Simulation summary

In the lab, SnIn4S8 (cubic, Fd-3m) shows an optical gap of 2.08 eV (powder, 298 K, diffuse reflectance Tauc plot). When SnIn₄S₈ (R3m) is calculated with PBE0, the theoretical max. energy gap near E_F is 2.053 eV and the theoretical E_LUMO − E_HOMO is 2.053 eV.
As measured, unstrained SnS2 (berndtite, P-3m1) has a band gap of 2.1 eV. We ran HSEsol on 2H-SnS₂ (P3̄m1) (-2.4% biaxial strain in the (0001) plane) and found that its theoretical max. energy gap near E_F is 2.165 eV and its theoretical E_LUMO − E_HOMO is 2.165 eV.
When a neutral tellurium vacancy defect (Vac_Te) (next to 3 Ge and 3 Sb) in a sheet of GeSb₂Te₄ (28-atom host supercell) is calculated with HSE06@PBE, the theoretical max. energy gap near E_F is 0.613 eV and the theoretical E_LUMO − E_HOMO is 0.613 eV.
As measured, undoped Al4C3 (R-3m) has a band gap of 3.0 eV (approximate value). When magnesium substituting for aluminum (Mg_Al) (site 2 of 2) in rhombohedral Al₄C₃ (R3̄m) (substitution level 1/16) is calculated with PBE, the theoretical max. energy gap near E_F is 1.800 eV and the theoretical E_LUMO − E_HOMO is 0.000 eV.
When a neutral barium vacancy defect (Vac_Ba) in CdBaPF (P4/nmm) (32-atom host supercell) is calculated with PBE+D3(BJ), the theoretical max. energy gap near E_F is 1.427 eV and the theoretical E_LUMO − E_HOMO is 0.000 eV.
Experiment gives Hf0.5Ti0.5O2 (orthorhombic, Pbcn) an optical gap of 3.42 eV (film, annealed, indirect allowed transition, XPS Hf:Ti 0.38:0.62, optical absorption). We ran PBE+U on niobium substituting for titanium (Nb_Ti) in ordered Hf₀.₅Ti₀.₅O₂ (I4̄m2) (-1.6% biaxial strain in the (001) plane, 1/5 doping) and found that its theoretical max. energy gap near E_F is 2.880 eV and its theoretical E_LUMO − E_HOMO is 0.000 eV.
We ran HSE06@PBE on neutral interstitial hydrogen (Hᵢ) in HAlO₂ (Pmn2₁) (32-atom host supercell) (remark: doubtful) and found that its theoretical max. energy gap near E_F is 3.329 eV.
We ran r2SCAN on sulfur substituting for arsenic (S_As) (next to 3 Ga and 1 In) in Ga₄In₃P₅As₂ (Cm) (substitution level 1/4) and found that its theoretical max. energy gap near E_F is 1.051 eV and its theoretical E_LUMO − E_HOMO is 0.000 eV.